First-principles data

At the r2SCAN meta-GGA level, scheelite-type RbTcO4 shows a modulus of rigidity (G) of 10 GPa and a Young's modulus (Y) of 26 GPa.

At the DFT-LDA level, LiMgVO4 [Cmcm] shows a modulus of rigidity (G) of 61 GPa and a Young's modulus (Y) of 154 GPa.